DFT results

hybrid DFT (HSE06) predicts that Be2SeS (Pna21, No. 33) has a ΔHf of -1.05 eV atom⁻¹.

DFT-PBE predicts that MnRhGe (Ima2, No. 46) has a largest site-resolved magnetic moment of 3.59 μ_B, a μ0M of 1.01 T, a magnitude of the spin polarisation P at the Fermi energy of 51 % and an energy change from FM to the most stable non-FM ordering of 48 meV per magnetic atom.

hybrid DFT (HSE06) predicts that Be3H4ClF (P1, No. 1) has a theoretical VBM–CBM gap of 6.96 eV.

DFT (r2SCAN) predicts that HfPdAs (Pnma) has a ΔHf of -0.84 eV atom⁻¹.

r²SCAN+rVV10 gives rock-salt mercury polonide a G-modulus of 17 GPa and a Young's modulus of 46 GPa.

hybrid DFT (HSE06) gives Hg3(HF2)F (C2/m, No. 12) a theoretical min. direct gap of 2.55 eV.

DFT (r2SCAN) predicts that Sr4CaCu2Hg (I4/mcm) has a ΔHf of -0.17 eV atom⁻¹.

r²SCAN with independent particles and HSE06's gap, where absorption reaches 1 per μm predicts that Cu6TaNbS8 (F-43m, No. 216) (gap: HSE06, wavelength: 589, thickness: 500) (remark: by direct transitions alone, 0.39 eV above the indirect gap) has a photon energy at which the absorption coefficient reaches 1 μm⁻¹ of 3.13 eV.